{"formula": "Na2LiRhH6", "sg": "Fm-3m", "xc": "r²SCAN+D3(BJ)-ATM", "mean atomic volume [Å3/atom]": 9.1}
{"formula": "orthorhombic MgScPt", "sg": "Cmcm, no. 63", "xc": "PBEsol", "minimum optical phonon frequency ω_min at the Γ point (imaginary modes negative) [cm^-1]": 67.71, "electron-phonon mass enhancement parameter λ": 0.338, "mean free path of electrons at 300 K [nm]": 6.539}
{"formula": "rhombohedral ZnAl4As4S", "sg": "R3m, no. 160", "xc": "PBEsol", "total (electronic + ionic) dielectric constant": 11.4}
{"formula": "orthorhombic ZrPb", "sg": "Cmcm, no. 63", "xc": "OFR2", "mean atomic volume [Å3/atom]": 24.3}
{"formula": "InAl5N4P2", "sg": "R3", "xc": "TM", "mean atomic volume [Å3/atom]": 14.9}
{"formula": "orthorhombic Sr2IrPtCN", "sg": "F222, no. 22", "xc": "r²SCAN", "electronic density of states near the Fermi level (within about 0.4 eV) [states/eV per atom]": 0.298, "frequency of the highest optical mode at Γ in the computed cell [cm^-1]": 970.2}
{"formula": "triclinic Cs2Hg3Pb2S8", "sg": "P-1, no. 2", "xc": "r²SCAN", "E_form [eV atom⁻¹]": -0.53}
{"formula": "tetragonal TiRhAl2", "sg": "I4/mmm, no. 139", "case": "at 4.5 GPa", "xc": "r²SCAN", "minimum optical phonon frequency ω_min at the Γ point (imaginary modes negative) [cm^-1]": 154.0}